- gas-phase reaction Si(tBu)(OMe)3 → Si(OMe)3 + tBu: r2SCAN-D4//PBE0-D3(BJ) bond dissociation enthalpy at 298 K 321.0 kJ mol⁻¹
- dissociation of RhH2F into RhHF and H in the gas phase: ωB97M-V//ωB97X-D3(BJ) (remark: not checked against measurements; a species has a lower, rearranged form) bond strength (BDE, 0 K) 2.69 eV
- tetragonal (P42/nmc) Hf0.5Zr0.5O2 with Ge on 6.25% of the cation sites and uncompensated vacancies on 1.56% of the O sites, stress-free, one quasi-random Hf15Zr15Ge2O63 cell: DFT-HSE06 (remark: not checked against measurements; the tetragonal cell is distorted, and is tetragonal only on average) calculated VBM–CBM gap (counting any defect levels) 3.9 eV
- N-decorated O vacancy near the interface of amorphous SiO2 on amorphous InGaZnO4 (interface model 2), d_int = 1.3 Å (in a-InGaZnO4, from interface #2): DFT-HSE06 (remark: one site in one model) total spin magnetisation in charge state +3 2 μ_B, minimum bond length at the N atom (N–O bond), charge state +3 1.235 Å, IAO atomic charge of N for the defect in charge state +3 -0.15 e, Hirshfeld spin population of the most spin-polarized atom, N, charge state +3 1.09 μ_B
- surface reaction CHNH* → HCN* + H* on the Si-terminated MnP-type RhSi(011) surface (axes b < a < c): optB88-vdW//rev-vdW-DF2 (remark: not checked against measurements) reaction energy E_rxn, non-interacting separate adsorbates 0.53 eV
- amorphous In-Ga-Zn-O (In:Ga:Zn = 3:1:2), H atom (of a hydroxyl; nearest O at 1.007 and 1.53 Å; its O has Zn at 2.01 Å (which has 5 O), Zn at 2.04 Å (4 O), Zn at 2.08 Å (5 O)) at interstitial H (charge +1; as a hydroxyl; nearest metals Zn at 2.3 Å, Zn at 2.3 Å, Zn at 2.5 Å, In at 2.6 Å and In at 2.7 Å): DFT-r2SCAN (remark: such values missed their lab check, which had only other elements; a learned potential made the glass) quadrupolar coupling C_Q(²H) 0.170 MHz, electric-field-gradient (EFG) asymmetry η 0.06
- [SiO2(OH)2]2− in water, tetrahedral configuration, multiplicity 1: B3LYP-D4/C-PCM with no outer waters shortest bond length from Si to oxo 1.593 Å, longest bond length from Si to oxo 1.598 Å, Si–OH bond length 1.719 Å
- the gas-phase dissociative ionization e⁻ + PMe2(iPr) → PMe2 + iPr⁺ + 2 e⁻: r2SCAN-D4//ωB97X-D3(BJ) (remark: not checked against measurements) minimum energy thermochemically required for the reaction at 0 K 9.98 eV
- the gas-phase dissociative ionization e⁻ + Ni(OH)(Me-amd) → Ni(OH)⁺ + Me-amd + 2 e⁻, Me-amd: N,N'-dimethylacetamidinato: PBE0-D3(BJ)//ωB97X-D3(BJ) (remark: not checked against measurements) minimum energy thermochemically required for the reaction at 0 K 11.95 eV
- V_O in a-InGaZnO4 (cooling rate 270 K/ps), mean of the values at the individual sites: HISS (remark: a learned potential made the glass; not checked against measurements; in r2SCAN it would probably ionise first at most sites; a larger cell would probably lower r2SCAN's barrier at most sites) lowest single-step vacancy migration energy, charge state 0 1.88 eV
- monoclinic hafnium oxide (P21/c), Al_Hf-N_O associate, charge +3, spin 1/2, on the O site with 3 Hf at a mean 2.08 Å, about C1 symmetry, nucleus: Hf with 6 O at 2.00 to 2.24 Å and 1 N at 2.84 Å, 2.84 Å from the atom with the most spin: r2SCAN on HSE06 geometries Voronoi atomic spin population ρ 0.013 electrons
- hexagonal lanthanum oxide (P-3m1), Zr_La defect: DFT-r2SCAN nearest-neighbor Zr-O distance (charge state +1) 2.05 Å, off-center displacement of Zr (charge state +1) 0.24 Å, nearest-neighbor Zr-O distance (charge state -1) 2.06 Å, off-center displacement of Zr (charge state -1) 0.49 Å
- Ta adatom on Ta2Si(110) (CuAl2-type, Si/Ta-terminated), ideal surface with the energetically preferred termination: DFT-r2SCAN (remark: not checked against measurements; its lowest form is Ta on Si's site plus Si adatom; this ideal face wouldn't be stable in equilibrium) Vineyard attempt frequency across [001] 40 THz, abs(ν‡), imaginary mode at the transition state, across [001] 1.9 THz
- amorphous In-Ga-Zn-O (In:Ga:Zn = 5:1:6), Zn atom (bonded to 4 O; 2.60 Å from the defect) at interstitial H (charge -1; as a hydroxyl; nearest metals Zn at 2.4 Å, Ga at 2.5 Å, Zn at 2.6 Å, In at 2.8 Å and In at 3.0 Å): LAK on r2SCAN geometries (remark: such values missed their lab check; a learned potential made the glass; it may ionize in a larger cell; metals trap two of the electrons, and in HSE06 such forms are almost never as stable as charge +1) electric quadrupole interaction constant C_Q(⁶⁷Zn) -15.2 MHz
- intermediate of the gas-phase ligand exchange Ir(MeCp)(chd) + AlH3 → IrH(chd) + AlH2(MeCp), singlet, with both the old and the new bonds; chd: 1,3-cyclohexadiene: ωB97X-D3(BJ) distance between the Al and C atoms that become bonded in the reaction 2.00 Å, Mayer bond order (MBO) of the Al–C bond created during the reaction 1.11
- bare C54-TiSi2(001), N atom (bonded to 2 Si and 2 Ti of the surface) of reacted NO (split into N (on Si and Ti) and O (on Si and Ti)), coverage 0.64 per nm²: PBEsol ΔSCF on r2SCAN+rVV10 geometries (remark: its lab check passed, but had no case like this; the thin slab distorts; the surface is metastable, as it has a lower form; other products may be lower) N 1s XPS peak position on a Fermi-referenced binding-energy scale calibrated with one measured line 397.01 eV